Compound  Space group  System  Functional  Remark  Result
tetragonal CeRu2P2  I4/mmm, No. 139  S_P, 1 in 10  DFT-r2SCAN  -  lattice parameter a 4.003 Å; unit-cell parameter c 10.42 Å; average distance from the impurity site to the 5 nearest atoms 2.471 Å; relative change in mean atomic volume 4.248 %
InGa3Se4  Pmm2  neutral Se vacancy (site 1 of 4), 32-atom cell, from the pure elements  TM  doubtful: it includes the strain energy of another functional's geometry  formation energy E_f 3.16 eV
orthorhombic MgZr3Pt2PdIn2  Amm2, No. 38  -  DFT-PBEsol  without LO-TO splitting  highest optical phonon frequency at Γ 320 1/cm
cubic TiAs(001) slab  P213, No. 198  12.5 Å film  r2SCAN-L  doubtful: it includes the strain energy of another functional's geometry  E_surf 1.04 J/m2
rhombohedral Ta7Mo  R-3m, No. 166  -  DFT-PBEsol  -  theoretical band-gap energy 0.00 eV
hexagonal Ti2Al  P63/mmc, No. 194  -  r2SCAN+rVV10  -  N(E) within ~0.4 eV of EF 0.979 states/eV per atom
tetragonal Ti5In2Bi(100) slab  I4/mmm, No. 139  6.3 Å film  DFT-HSE06  -  N(E) within ~0.2 eV of EF 0.780 states/eV per atom
monoclinic CaMgCu  P21/c, No. 14  Sn_Mg, 1 in 8  DFT-PBEsol  -  N(E) within ~0.4 eV of EF 0.540 states/eV per atom
rhombohedral CaYSe2  R-3m, No. 166  Cl_Se, 1 in 14  AM05  -  N(E) within ~0.4 eV of EF 0.386 states/eV per atom
tetragonal Hf3Cu(110) slab  P4/mmm, No. 123  4.4 Å film  rVV10  -  WF 4.12 eV
orthorhombic InGaAl2Sb4  Amm2, No. 38  Ge_Ga (site 2 of 2), 1 in 4  r2SCAN+SOC  doubtful: it includes the strain energy of another functional's geometry  substitution energy E_sub 1.22 eV
monoclinic Mg3Ga2SnO8  Cm, No. 8  -  HISS  -  theoretical maximum gap around the Fermi energy 5.114 eV; theoretical electronic gap between occupied and empty levels 5.114 eV
tetragonal MoCo2Cu  I4/mmm, No. 139  -  DFT-HSE06  -  atomic volume 11.5 Å3/atom
tetragonal RbMgH2F  P4/mmm, No. 123  neutral V_Mg, 40-atom cell  DFT-r2SCAN  -  total spin moment ms of the cell 2 μ_B; maximum atom-resolved spin moment 0.220 μ_B
triclinic La2Si2O7  P1, No. 1  N_O (site 11 of 14), 1 in 28  DFT-HSE06  -  theoretical electronic gap between occupied and empty levels 2.849 eV; total spin moment ms of the cell 1 μ_B; maximum atom-resolved spin moment 0.591 μ_B
orthorhombic NiRu7Si12  C222, No. 21  -  DFT-PBEsol  -  N(E) within ~0.4 eV of EF 0.338 states/eV per atom